Simulation summary

formula; symmetry; method; density [g/cm³]; energy above competing phases [meV/atom]; cohesive energy [eV/atom]
Zn3Sn3P4; P1; r2SCAN+rVV10; 4.80; 20; 3.17